With LDA, we obtain for Hf₂Ir₂BiSb in P-4m2, tetragonal (remark: without LO-TO splitting) a top optical phonon of 194 cm-1.
With GFN1-xTB (tight binding), we obtain for Ga₅As₄Bi in Imm2, orthorhombic (remark: without LO-TO splitting) a top optical phonon of 215 cm-1.
Calculations on YHfIr2Al in I-4m2 (on the lattice of YTiIr2Al) with PBEsol (remark: without LO-TO splitting) yield a top optical phonon of 367 cm-1.
With PBEsol, we obtain for ZnN₆ in C2, monoclinic ((001) plane strained biaxially by -0.8%) (remark: without LO-TO splitting) a top optical phonon of 2223 cm-1.
With MACE-MPA-0 (machine-learned potential), we obtain for AgAlSO5 in C2/c (remark: without LO-TO splitting) a top optical phonon of 1049 cm-1.
With PET-OMAD-S (machine-learned potential), we obtain for In₄Ga₃P₇ in R3m, rhombohedral (remark: without LO-TO splitting) a top optical phonon of 361 cm-1.
With SevenNet-0 (machine-learned potential), we obtain for CsLiMnTe2 in I-4m2 (-1.6% biaxial strain in the (001) plane) (remark: not the ground state; without LO-TO splitting) a top optical phonon of 262 cm-1.
Calculations on WAlO₄ in Cmmm, orthorhombic with PET-OMat-S (machine-learned potential) (remark: doubtful: it relaxed to a cell whose proportions differ from the given one's by over 8%; without LO-TO splitting) yield a top optical phonon of 823 cm-1.
With PBEsol, we obtain for A15 V3Au in Pm-3n (+2.4% biaxial strain in the (001) plane) (remark: without LO-TO splitting) a top optical phonon of 246 cm-1.
With r²SCAN, we obtain for Pd₈Zn in I4/mmm, tetragonal (remark: without LO-TO splitting) a top optical phonon of 207 cm-1.
Calculations on BaMg₂SeS₂ in Immm, orthorhombic with PBEsol (remark: without LO-TO splitting) yield a top optical phonon of 299 cm-1.
With r²SCAN, we obtain for RuNi₇ in Fm-3m, cubic (remark: without LO-TO splitting) a top optical phonon of 301 cm-1.
With PBEsol, we obtain for La₂PtTe in R-3m, rhombohedral (remark: without LO-TO splitting) a top optical phonon of 143 cm-1.
Calculations on TaCo₃S₄ in P-43m, cubic (lattice parameters set to VCo₃S₄ values) with MACE-MPA-0 (machine-learned potential) (remark: without LO-TO splitting) yield a top optical phonon of 383 cm-1.
With PBEsol, we obtain for K₂Li₄BiSb in Pmm2, orthorhombic (remark: without LO-TO splitting) a top optical phonon of 385 cm-1.
Calculations on antiperovskite Mn3AgN in Pm-3m with PBEsol (remark: not the ground state; without LO-TO splitting) yield a top optical phonon of 566 cm-1.
With SevenNet-l3i5 (machine-learned potential), we obtain for LaNaOSe in P4/nmm, tetragonal (remark: without LO-TO splitting) a top optical phonon of 463 cm-1.
Calculations on PdCo₈ in I4/mmm, tetragonal (+3% (001) biaxial strain, out-of-plane dimension fixed) with PBEsol (remark: without LO-TO splitting) yield a top optical phonon of 251 cm-1.
Calculations on Mg₂Cd₃Se₅ in I-4m2, tetragonal with PBEsol (remark: without LO-TO splitting) yield a top optical phonon of 311 cm-1.
With GFN1-xTB (tight binding), we obtain for rutile-type ruthenia ((110) plane strained biaxially by -1.5%) (remark: without LO-TO splitting) a top optical phonon of 567 cm-1. Experimentally, unstrained RuO2 (rutile, P42/mnm) has a highest zone-centre phonon of 715 cm⁻¹ (B2g, highest of Raman-active modes only, Raman scattering).
Calculations on Pd₅GeSi₄ in P4/mmm, tetragonal with PBEsol (remark: without LO-TO splitting) yield a top optical phonon of 315 cm-1.
With PBEsol, we obtain for Be₂SbN₃ in Cmc2₁, orthorhombic (remark: without LO-TO splitting) a top optical phonon of 760 cm-1.
With r²SCAN, we obtain for CoAuCu in P3m1 (+3% biaxial strain in the (11-20) plane) (remark: without LO-TO splitting) a top optical phonon of 213 cm-1.
Calculations on nickel disilicide in Fm-3m, cubic (+2.25% (110) biaxial strain, out-of-plane dimension fixed) with HISS (remark: without LO-TO splitting) yield a top optical phonon of 331 cm-1.